{"compound": "AuPtRu3Ti3", "space_group": "P2/m", "method": "r2SCAN meta-GGA", "bulk modulus [GPa]": 216}
{"compound": "SnCsGeSiP3", "space_group": "C2/m", "method": "r²SCAN+rVV10", "bulk modulus [GPa]": 24}
{"compound": "In2LuTl3Se6", "space_group": "C2/m", "method": "r²SCAN+rVV10", "bulk modulus [GPa]": 48}
{"compound": "KTi2Mo7S18", "space_group": "P-6m2", "method": "r2SCAN meta-GGA", "bulk modulus [GPa]": 26}
{"compound": "CdCu2GeS4", "space_group": "I-42m", "method": "r2SCAN meta-GGA", "bulk modulus [GPa]": 77}
{"compound": "Ga2Rh3Ti", "space_group": "Cmme", "method": "r2SCAN meta-GGA", "bulk modulus [GPa]": 216}
{"compound": "Sc3InS6", "space_group": "R3", "method": "r2SCAN meta-GGA", "bulk modulus [GPa]": 86}
{"compound": "RuPt15AsS15", "space_group": "P1", "method": "r2SCAN meta-GGA", "bulk modulus [GPa]": 152}
{"compound": "Y3Si2As", "space_group": "Pmmn", "method": "r2SCAN meta-GGA", "bulk modulus [GPa]": 87}
{"compound": "GaInTe2", "space_group": "P6_3mc", "method": "r²SCAN+rVV10", "bulk modulus [GPa]": 24}
{"compound": "Al9Mg7Sr2BaCsN16", "space_group": "P1", "method": "r2SCAN meta-GGA", "bulk modulus [GPa]": 134}
{"compound": "Na21Sr2O(CN2)11(NH2)", "space_group": "P1", "method": "r²SCAN+rVV10", "bulk modulus [GPa]": 47}
{"compound": "AlCuCOCl4", "space_group": "P-1", "method": "r²SCAN+rVV10", "bulk modulus [GPa]": 12}
{"compound": "BaCo2As2O8", "space_group": "R-3", "method": "r2SCAN meta-GGA", "bulk modulus [GPa]": 67}
{"compound": "Ni9V2O12", "space_group": "C2/m", "method": "r²SCAN+U", "bulk modulus [GPa]": 191}
{"compound": "AlNdCaO4", "space_group": "Cmmm", "method": "r2SCAN meta-GGA", "bulk modulus [GPa]": 173}
{"compound": "Cu3Pd12Sb4", "space_group": "P6_3/m", "method": "r2SCAN meta-GGA", "bulk modulus [GPa]": 148}
{"compound": "ScAsO3", "space_group": "R-3", "method": "r²SCAN+rVV10", "bulk modulus [GPa]": 46}
{"compound": "Mg4N2Te", "space_group": "Fd-3m", "method": "r²SCAN+rVV10", "bulk modulus [GPa]": 84}
{"compound": "Zr3C2As2", "space_group": "P-3m1", "method": "r2SCAN meta-GGA", "bulk modulus [GPa]": 160}
{"compound": "BaThB2O6", "space_group": "R-3", "method": "DFT (PBEsol)", "bulk modulus [GPa]": 86}
{"compound": "Sc2BiSbO8", "space_group": "Cm", "method": "r²SCAN+rVV10", "bulk modulus [GPa]": 180}
{"compound": "TaLuPb2O6", "space_group": "P2_1/c", "method": "r²SCAN+rVV10", "bulk modulus [GPa]": 127}
{"compound": "Sc15Zr21B4C36", "space_group": "P4/mmm", "method": "r2SCAN meta-GGA", "bulk modulus [GPa]": 186}
{"compound": "Al4GeP3", "space_group": "P-43m", "method": "r2SCAN meta-GGA", "bulk modulus [GPa]": 80}
{"compound": "Ta7Nb12N20", "space_group": "P63/mmc", "method": "r2SCAN meta-GGA", "bulk modulus [GPa]": 326}
{"compound": "B5C6N5", "space_group": "P-6m2", "method": "r²SCAN+rVV10", "bulk modulus [GPa]": 153}
{"compound": "ZrHf2Se6", "space_group": "P-31m", "method": "r²SCAN+D4", "bulk modulus [GPa]": 31}
{"compound": "Sn2IrBaGe", "space_group": "I4mm", "method": "r2SCAN meta-GGA", "bulk modulus [GPa]": 73}
{"compound": "HgPo", "space_group": "F-43m", "method": "r²SCAN+rVV10", "bulk modulus [GPa]": 38}
{"compound": "ZnFeCr4O8", "space_group": "F222", "method": "r²SCAN+U", "bulk modulus [GPa]": 196}
{"compound": "AuCu3H", "space_group": "Pm-3m", "method": "r2SCAN meta-GGA", "bulk modulus [GPa]": 160}